[DFT (PBEsol)] C5Mo6 in No. 12: near-Fermi-level density of states (DOS, window half-width ≈ 0.4 eV) = 0.590 states/eV per atom
[DFT (PBE)] (100) calcium copper oxychloride surface in No. 139, 5.7 Å film: work function φ = 4.6 eV